Simulation summary

- V2WCr3 (space group Cmmm): r²SCAN DOS at the Fermi level 0.73 per eV per atom
- ordered Mg₀.₅Zn₀.₅Ru (space group P4mm, no. 99): r²SCAN DOS at the Fermi level 0.31 per eV per atom
- Y₃P₂S (space group Immm, no. 71): r²SCAN DOS at the Fermi level 0.24 per eV per atom
- Ni₅Si₃ (space group P6₃/mcm, no. 193): r²SCAN DOS at the Fermi level 0.38 per eV per atom
- Ga₅Cu₃Sr₂ (space group P4̄m2, no. 115): r²SCAN DOS at the Fermi level 0.33 per eV per atom
- Ba7Ca2 (space group P-31m): r²SCAN DOS at the Fermi level 0.78 per eV per atom
- Zn₉Au₃La (space group C2/m, no. 12): r²SCAN DOS at the Fermi level 0.40 per eV per atom
- Ga₂Ni₂Sr (space group P4/nmm, no. 129): r²SCAN DOS at the Fermi level 0.60 per eV per atom
- Ni₁₂YB₆ (space group Cmc2₁, no. 36): r²SCAN DOS at the Fermi level 0.45 per eV per atom
- Al₄In₃AgSr₂ (space group P4̄m2, no. 115): r²SCAN DOS at the Fermi level 0.24 per eV per atom
- LuB₂C (space group Pbam, no. 55): r²SCAN DOS at the Fermi level 0.18 per eV per atom
- GaZn₂Au₂Y (space group P3̄m1, no. 164): r²SCAN DOS at the Fermi level 0.34 per eV per atom
- Ir₄YSr (space group F4̄3m, no. 216): r²SCAN DOS at the Fermi level 0.96 per eV per atom
- SnRu₂P (space group Pmmn, no. 59): r²SCAN DOS at the Fermi level 0.51 per eV per atom
- AlLa₂Ge₃ (space group Pmm2, no. 25): r²SCAN DOS at the Fermi level 0.55 per eV per atom
- TaWSi (space group Pnma): r²SCAN DOS at the Fermi level 0.53 per eV per atom